sodium(310) (P42/mnm) by r2SCAN => workfunction 2.79 eV; vs expt.: Na (phase not stated): work function = 2.75 eV (polycrystal or average over low-index faces)
ErNi2B2 (C2/c), (021) surface, no spin by r2SCAN => workfunction 4.16 eV